Cd1 Pb1 Sn2 Te4 (P2/m, No. 10) | MACE-MPA-0 (machine-learned potential) | lowest ω_opt(Γ) (< 0 if imaginary): 22.49 cm-1
Cd1 Hg1 Te4 Zn2 (P-42m, No. 111) | PET-OMAD-S (machine-learned potential) | lowest ω_opt(Γ) (< 0 if imaginary): 25.91 cm-1